Simulation summary

DFT (PBEsol) gives the (100) surface of HfTiO4 (C2) (7.3 Å film) an ionization potential (IP) of 7.7 eV.
DFT (PBEsol) predicts that PbCdSSe (11-20) (R3m) (d_slab = 4.0 Å) has an ionization potential (IP) of 5.1 eV.
HSE06@PBE gives a freestanding sheet of Sb4S3Se3 (Pmc21) (number of layers: 2) (remark: doubtful) an ionization potential (IP) of 5.5 eV.
DFT (r2SCAN) predicts that the (010) surface of TaVO5 (P21/m) (3.7 Å film) has an ionization potential (IP) of 7.2 eV.
rev-vdW-DF2 predicts that a freestanding sheet of Sc2Se2Te (R3m) (layer count 1) (remark: doubtful) has an ionization potential (IP) of 5.6 eV.
DFT (PBE) predicts that a (11-20) film of AlBN2 (about 7 Å thick) has an ionization potential (IP) of 5.0 eV.
DFT (r2SCAN) predicts that the (010) surface of Cu2GeSe3 (Cc) (17.9 Å film) has an ionization potential (IP) of 4.9 eV.
DFT (PBEsol) gives M'-type YTaO4 (010) (d_slab = 16.3 Å) an ionization potential (IP) of 7.6 eV.
DFT (LDA) gives Ag2GeS3 (100) (Cmc21) (d_slab = 5.8 Å) an ionization potential (IP) of 5.9 eV.
DFT (r2SCAN) gives the (0001) surface of α-Ga2O3 (R-3c) (11.2 Å film) an ionization potential (IP) of 7.0 eV.
DFT (PBEsol) predicts that the (11-20) surface of In5P2AsSb2 (R3m) (6.5 Å film) has an ionization potential (IP) of 4.9 eV.
B3LYP gives YSc2N3 (001) (Cmcm) (d_slab = 4.7 Å) an ionization potential (IP) of 3.7 eV.
As measured, HgSe (F-43m) has an ionisation energy of 5.8 eV (photoelectric threshold). DFT (PBEsol) predicts that the (10-10) surface of cinnabar-type HgSe (P3121) (9.8 Å film) has an ionization potential (IP) of 5.6 eV.
HSE06@PBE gives the (010) surface of SnGeO4 (Cmmm) (13.3 Å film) an ionization potential (IP) of 8.8 eV.
DFT (LDA) predicts that Hf2CoAuSn2 (11-20) (R3m) (d_slab = 4.4 Å) has an ionization potential (IP) of 4.2 eV.
hybrid DFT (HSE06) gives a freestanding sheet of ZrTiSeS5 (Pm) (number of layers: 2) (remark: doubtful: the run may have ended in a false, metastable or unconverged electronic or spin state) an ionization potential (IP) of 6.4 eV.